Computed values

r²SCAN gives the Hf₃GaN (110) surface (Cmcm, orthorhombic) (12.7 Å film) a mean nearest-neighbor separation of 2.301 Å, a z_max − z_min of the slab's atomic positions of 11.59 Å and a shortest nearest-neighbor distance of 2.050 Å.